First-principles data

compound & case & method & hole mass (harmonic mean over directions) [m_e] \\
\hline
SnTiHf$_2$S$_8$ & sheet, in-plane uniaxial ε = +1.5%, ⊥ shortest lattice translation & GGA-PBE & 0.328 \\